First-principles data

formula & space group & case & functional & surface energy [J/m²] \\
\hline
Tl$_3$ClBr$_2$ & Immm & (001) surface, film 13.7 angstroms in thickness & r2SCAN+rVV10 & 0.24 \\